First-principles data

When the recoil ejection of SiHCl2 from the surface of Si(110):H (1 H per top Si) + 1.6 HCl/nm² (1.25 nm² cell, 0 K, initial velocity along the outward normal given to the whole SiHCl2 unit, which is anchored by 1 Si-Si bond and whose Si sits 1.09 Å below the top atom) is calculated with r2SCAN molecular dynamics (remark: not checked against measurements), the outward E_kin of SiHCl2 after escape (estimate for 4.212 eV recoil) is 0.12 eV.